## gas-phase protolysis Nb((CH3)3CN)(N(CH3)2)3 + HCOOH → Nb((CH3)3CN)(N(CH3)2)2(HCOO) + HN(CH3)2
ωB97X-D3(BJ) results
Nb-N distance (reacting bond in the first reactant): 2.00 Å
Nb-N Mayer bond order (reacting bond in the first reactant): 0.85
Hirshfeld charge on the Nb in the first reactant: 0.78 e
H-O distance (reacting bond in the second reactant): 0.97 Å
H-O Mayer bond order (reacting bond in the second reactant): 0.95

## InCl3 on hydroxylated β-Ga2O3(010) (5.8 terminal and 5.8 bridging OH per nm²), coverage 0.73 per nm², intact
RPBE-D3//r2SCAN+rVV10 results
remark: not checked against measurements; counts from the monomer, though the vapour can be largely dimers
adsorption energy (negative if bound): -1.86 eV

## dissociation of gaseous BH2(OH2) into BH2 and H2O
B2GP-PLYP-D3(BJ)//ωB97X-D3(BJ) results
remark: not checked against measurements; the neutral has a lower form
bond dissociation energy at 0 K: 0.50 eV

## Zr5AlPb3 [P63/mcm], r2SCAN structure
LAK results
product ρλ of resistivity and mean free path (constant mean free path, along a): 38.2 ×10⁻¹⁶ Ω m²
product ρλ of resistivity and mean free path (constant mean free path, along c): 12.9 ×10⁻¹⁶ Ω m²
product ρλ of resistivity and mean free path (constant mean free path, from the conductivity's mean over directions): 23.1 ×10⁻¹⁶ Ω m²

## ZrC [Fm-3m]
r²SCAN results
mean Bader charge of Zr: 2.00 e
mean Bader charge of C: -2.00 e

## gaseous Si(OH)3(OEt)⁺, doublet, cation of: ethoxytrihydroxysilane
ωB97X-D3(BJ) results
shortest Si-O distance (center to ligand): 1.594 Å
longest Si-O distance (center to ligand): 1.772 Å
smallest O-Si-O angle: 100 degrees
largest O-Si-O angle: 120 degrees

## AbC BcA-stacked parallel SnS2-on-HfS2 heterobilayer, sites lettered from the bottom, anions in capitals, strained to a common lattice
HSE06-D3(BJ) on r2SCAN+rVV10 geometries results
remark: not checked against measurements; sensitive to the layer spacing, which this method didn't relax
energy relative to AbC AbC stacking: 18.66 meV per unit cell

## gaseous AlMe⁺, doublet, cation of: methylaluminium
ωB97X-D3(BJ) results
zero-point energy: 0.940 eV
lowest harmonic wavenumber: 541 cm-1
highest harmonic wavenumber: 3171 cm-1

## amorphous InGaZnO4 (cooled at 3 K/ps), Zn atom (bonded to 5 O; 3.01 Å from the defect) at interstitial H (charge -1; as H on metal; nearest metals Zn at 1.8 Å, In at 2.0 Å, In at 2.4 Å, Ga at 2.7 Å and Ga at 2.7 Å)
LAK on r2SCAN geometries results
remark: such values missed their lab check; a learned potential made the glass; usually not the lowest form at this charge
quadrupole coupling C_Q of ⁶⁷Zn: -13.9 MHz

## YB12 (yttrium dodecaboride) [Fm-3m, No. 225], r2SCAN structure
HSE06 results
ballistic conductance per area (across the (001) plane): 0.359 ×10¹⁵ S/m²
ballistic conductance per area (across the (110) plane): 0.408 ×10¹⁵ S/m²
ballistic conductance per area (across the (111) plane): 0.417 ×10¹⁵ S/m²

## a-HfO2 with an OH site density of 6.7 sites/nm², (cyclopentadienyl)tris(dimethylamido)hafnium adsorbed on a full inhibitor layer of hexanethiol (bound by HexSH + OH* → C6H13S* + H2O; 4.2 per nm²), 1.19 nm² cell
transition-state theory on r2SCAN+rVV10 results
remark: not checked against measurements; one patch of a glass that a learned potential made; with estimated vibrations
log10 of the rate constant of molecular desorption in s⁻¹ (150 °C): 12.2

## aqueous equilibrium [Cu(C2O4)(H2O)]⁻ + C2O4²⁻ ⇌ [Cu(C2O4)2]³⁻ + H2O, ligand, in any protonation state: oxalate
ωB97M-V/C-PCM//B3LYP-D4 with no outer waters results
remark: the same calculation in ωB97M-V/SMD missed its lab check
log10 of the binding constant at 25 °C: 4.5